Simulation summary

| compound | space group | functional | result |
|---|---|---|---|
| Ca2GeBr6 | P-31m | r2SCAN+rVV10 | Bader volume averaged over Ca sites 13.6 Å³; Bader volume averaged over Ge sites 17.8 Å³; Bader volume averaged over Br sites 39.0 Å³ |
| monoclinic Li3YBi2S6 | C2/m, #12 | r2SCAN shifted to the HSE06 gap with spin–orbit coupling | refractive index approximately perpendicular to (001) at a wavelength of 589 nm 3.18; index of refraction at 3° to the a-axis for a wavelength of 589 nm 3.50; refractive index for 589 nm light polarised parallel to the b-axis 3.52 |